DFT results

[HISS] gallium vacancy near the interface of SiO2 with the two polar faces of GaN, 0.6 Å into the GaN from interface 1 (Ga-face (0001) GaN against SiO2), site bonded to 3 N + 1 O (remark: one site in one model; shallow levels aren't counted; a nearby site is lower; a lower state of another sort isn't counted; includes a wider rearrangement of the stack): stable charge with the Fermi level at the VBM of GaN = 4 e, stable charge with the Fermi level at the CBM of GaN = -3 e
[TASK] Si on Ga's site with added H near the interface of Al2O3 on GaN(0001), distance from interface 1 0.9 Å, within GaN, (0001) Ga-face in contact with Al2O3 (remark: one site in one model; shallow levels aren't counted; the passivant doesn't stay bonded at the defect): stable charge with the Fermi level at the VBM of GaN = 2 e, stable charge with the Fermi level at the CBM of GaN = 0.00 e
[TASK] nitrogen vacancy near the interface of (1-100)-oriented GaN with Si3N4, 4.4 Å from the interface 2 plane, in GaN, coordinated to 4 Ga (remark: one site in one model; shallow levels aren't counted): stable charge with the Fermi level at the VBM of GaN = 1 e, stable charge with the Fermi level at the CBM of GaN = -1 e
[TASK] oxygen vacancy near the interface of (0001)-oriented GaN with Al2SiO5, Ga-face (0001) GaN/a-Al2SiO5 interface 1, 0.8 Å into the Al2SiO5 (remark: one site in one model; shallow levels aren't counted; a lower structure may be missing): stable charge with the Fermi level at the VBM of GaN = 2 e, stable charge with the Fermi level at the CBM of GaN = 0.00 e